Task: estimate the ωB97M-V without VV10//ωB97X-D3(BJ) result for gaseous MoCp2(NH2) (name: amidobis(cyclopentadienyl)molybdenum) (remark: not checked against measurements).
Answer: α_iso (static, electronic) 22.2 Å³

Q: What does HSE06 at r2SCAN's lattice give for the Pt-O pair (Pt_Si–Oᵢ) in silicon (charge +1, Cs symmetry, local vibrational mode: the 2nd highest of 2, mostly of atoms other than the defect's O)?
A: The ω_harm (64-site cell, 1 k-point) is 613 cm⁻¹.

Task: estimate the r2SCAN+rVV10 result for polar orthorhombic (Pca21) ZrO2 with Al on 6.25% of the cation sites and compensating vacancies on 1.56% of the O sites ((001) film at -3% biaxial strain, one quasi-random Zr30Al2O63 cell).
Answer: mean Born dynamical charge of Al 3.39 e, mean Born dynamical charge of Zr 5.33 e and mean Born dynamical charge of O -2.65 e

Task: estimate the r2SCAN+rVV10 result for an ordinary near-interface As–As bond in Al₂O₃/In₀.₅Ga₀.₅As(001) (As-terminated substrate) (1.2 Å into the In0.5Ga0.5As from interface 2, the lower As-terminated (001) face of In0.5Ga0.5As against Al2O3, total charge 0, reaction: As-As + H2O → As-OH + H-As) (remark: one path at one site in one model; an end point may not be fully relaxed; the path dips below its start; not checked against measurements).
Answer: initial-state energy relative to the isolated neutral site and gas-phase H₂O -0.43 eV

Q: What does r²SCAN give for As on the Si site at the (131) twin boundary in C54 TiSi₂ (substituting on the most compressed Si site, one solute atom per 0.73 nm², with a the shortest axis and c the longest) (remark: not checked against measurements)?
A: The E_seg vs. substitutional solute in bulk TiSi₂ (E_seg < 0: segregation favored) is 0.15 eV.

Task: estimate the r2SCAN+rVV10 result for Ni_4 cluster adsorbed on Cu(111) (most stable configuration found, no reaction with the surface) (remark: this method missed its lab check).
Answer: energy gain per atom on clustering of isolated adatoms (positive if clustering is favorable) 0.58 eV, reaction energy for cluster(N) → cluster(N−1) + isolated adatom, all adsorbed 0.80 eV, E_form per atom (vs. bulk metal) 1.13 eV, per-atom atomization energy of the supported cluster, to free atoms and the bare surface 3.72 eV and energy cost of dividing into two surface-bound clusters with 2 and 2 atoms 1.43 eV

Q: What does HSE give for P_S point defect in suspended monolayer GaS (remark: such sites, shapes and spins missed their lab check)?
A: The net magnetic moment from spin at q = +1 is 0.0 μ_B, the nearest-neighbour P–Ga distance in charge state +1 is 2.29 angstrom, the atomic charge of P by Bader partitioning, total charge +1 is -0.65 e, the net magnetic moment from spin at q = 0 is 1 μ_B, the nearest-neighbour P–Ga distance in charge state 0 is 2.32 angstrom and the atomic charge of P by Bader partitioning, total charge 0 is -0.71 e.

Task: estimate the LAK on r2SCAN geometries result for a Zn atom (bonded to 4 O; 2.80 Å from the defect) at an O vacancy (charge 0; the missing O was bonded to 2 In and 1 Zn; nearest metals In at 2.1 Å, In at 2.2 Å, Zn at 2.5 Å, Zn at 2.8 Å and Zn at 3.6 Å) in low-density amorphous InGaZnO₄ (4.75 g/cm³) (remark: such values missed their lab check; a learned potential made the glass).
Answer: ⁶⁷Zn quadrupolar coupling constant C_Q 31.8 MHz